vdW-DF-cx predicts that Ba3CaLa2N4 (Pm) has an average DOS within approximately ±0.4 eV of the Fermi level of 0.290 states/eV per atom.
SevenNet-l3i5 (machine-learned potential) predicts that Ru4Ir5Co3 (P3m1, #156) has a c44 of 85.68 GPa and a Hill-averaged Poisson ratio of 0.348.
DFT-r2SCAN gives LuLi3Ag2 (C2/m, #12) (remark: doubtful) a volume of 19.1 A^3/atom.
DFT-r2SCAN predicts that the (100) surface of Pt7ZnSi2 (I4/mmm) (5.9 Å film) has a specific surface energy of 1.85 J m-2.
DFT-r2SCAN predicts that a sheet of ScSb3Se4Te2 (remark: doubtful) has an ionisation energy of 5.85 eV.
DFT-r2SCAN predicts that TaS5 (P21/m, #11) has an average DOS within approximately ±0.4 eV of the Fermi level of 0.260 states/eV per atom.
HSE06+D3(BJ) predicts that neutral antisite Se on the Pt sublattice (Se_Pt) (site 2 of 2) in SnPt4Se10 (P-3m1, #164) (cell size N_atoms = 45) has an average DOS within approximately ±0.4 eV of the Fermi level of 0.081 states/eV per atom.
DFT-r2SCAN gives a (11-20)-oriented SrMgZn2 surface (R-3m, #166) (9.2 Å slab) a work function φ of 3.46 eV.